Calculated properties

## YThB5(1 1 1) surface (C2/c, monoclinic)
DFT (r2SCAN) results
surface energy γ: 1.55 J m⁻²

## CsAl2I6F(2 1 1) surface (Pa-3, cubic)
DFT (r2SCAN) results
remark: perhaps lowered by a distortion
surface energy γ: 0.05 J m⁻²

## V2NH(01-11) surface (P-3m1, trigonal)
DFT (PBEsol) results
surface energy γ: 1.15 J m⁻²

## La2YMg2 (I4/mmm), (105) surface
DFT (PBEsol) results
surface energy γ: 0.92 J m⁻²

## gamma-Mg2GeO4(2 1 0) surface
DFT (r2SCAN) results
surface energy γ: 1.92 J m⁻²

## PtGe2S2(4-3-11) surface (R-3, rhombohedral)
r²SCAN+rVV10 results
surface energy γ: 0.90 J m⁻²

## DyTaN2(0 1 2) surface (Pnma, orthorhombic)
DFT (r2SCAN) results
surface energy γ: 1.95 J m⁻²

## Y4Tc6RuRh (P-3m1), (10-11) surface
DFT (r2SCAN) results
surface energy γ: 2.09 J m⁻²

## AgCu2AlGeS5 (Cc), (130) surface
DFT (r2SCAN) results
surface energy γ: 0.49 J m⁻²

## CoNiGa8 (P4/mmm), (110) surface, no spin
DFT (r2SCAN) results
surface energy γ: 0.89 J m⁻²

## LiCr(TeO3)2(01-11) surface (P3, trigonal)
r²SCAN+U results
surface energy γ: 0.79 J m⁻²

## TaAs4O8F(2 1 0) surface (P4mm, tetragonal)
DFT (r2SCAN) results
surface energy γ: 0.42 J m⁻²

## CdTiSnS4Cl2(0001) surface (P3m1, trigonal)
r²SCAN+rVV10 results
surface energy γ: 0.12 J m⁻²

## Cs2KTlF6 (Fm-3m), (210) surface
r²SCAN+rVV10 results
surface energy γ: 0.50 J m⁻²

## Bi2Po5(10-14) surface (R-3m, rhombohedral)
r²SCAN+D4 results
surface energy γ: 0.29 J m⁻²

## ZnSi2PN5(1 1 -1) surface (Cm, monoclinic)
DFT (r2SCAN) results
remark: may be polar
surface energy γ: 2.32 J m⁻²

## CsTlBa2V2O8(11-21) surface (P3, trigonal)
DFT (r2SCAN) results
remark: perhaps lowered by a distortion
surface energy γ: 0.45 J m⁻²

## Gd2Mn2Ni5Cu3(0 1 1) surface (Cmcm, orthorhombic)
DFT (r2SCAN) results
surface energy γ: 1.80 J m⁻²

## Hf3C2N(1 0 -1) surface (C2/m, monoclinic)
DFT (r2SCAN) results
surface energy γ: 1.77 J m⁻²

## CsKSb(01-12) surface (R-3m, rhombohedral)
DFT (r2SCAN) results
surface energy γ: 0.23 J m⁻²

## Li3Cd (Pm-3m), (221) surface
DFT (r2SCAN) results
surface energy γ: 0.57 J m⁻²

## SnBi2Sb2(01-11) surface (P-3m1, trigonal)
DFT (r2SCAN) results
surface energy γ: 0.32 J m⁻²

## Fe2F9(01-12) surface (R32, rhombohedral)
r²SCAN+U results
remark: may be polar
surface energy γ: 0.34 J m⁻²

## LiTiWCo2As3 (P3m1), (11-20) surface, no spin
DFT (r2SCAN) results
surface energy γ: 1.68 J m⁻²